Simulation summary

| Formula | System | Theory | Remark | Shortest bond length N-Ti [Å] | Longest bond length N-Ti [Å] | Bond length N-Ru (to the adsorbate) [Å] |
|---|---|---|---|---|---|---|
| clean TiN(100) surface | surface N atom (bonded to 5 Ti, and to Ru of the adsorbate; 0.1 Å below the adsorbate-free surface's top heavy atom) beside the adsorbed product of the step RuO4 → RuO3* + O*, at a coverage of 0.86/nm² | r2SCAN+rVV10 | may be in another magnetic state; the product may have lower forms | 2.05 | 2.31 | 2.07 |